DFT results

We ran rev-vdW-DF2 on Rh(C2H5)Cl2 adsorbed on Rh(111) and found that its longest rhodium-chlorine bond length in the adsorbate is 2.58 Å.